Simulation summary

We ran PET-OMAD-S+D3(BJ) (machine-learned potential) on In₃SbPAs (space group P3m1) and found that its formation energy is -0.1 eV/atom.
We ran PET-MAD-S 1.6 (machine-learned potential) on Al₃As₂Sb (space group I-4m2) and found that its formation energy is -0.5 eV/atom.
We ran PW91 on Rb₂WHgF₆ (space group Fm-3m) (remark: doubtful: it includes the strain energy of another functional's geometry) and found that its formation energy is -2.2 eV/atom.
We ran PBEsol on ZrNbCSi (space group R3m) and found that its formation energy is -0.6 eV/atom.
We ran PBEsol on MnFePtNi₉ (space group Amm2) and found that its formation energy is -0.1 eV/atom.
When Hf4Zr2CS5 (space group Cm) is calculated with PBE, the formation energy is -1.4 eV/atom.
When Mn₂PtPd (space group Pmmm) is calculated with PBEsol (remark: doubtful: it includes the strain energy of another functional's geometry), the formation energy is -0.4 eV/atom.
When Sr₂TaO₂S₂ (space group Imm2) is calculated with vdW-DF-C09, the formation energy is -2.4 eV/atom.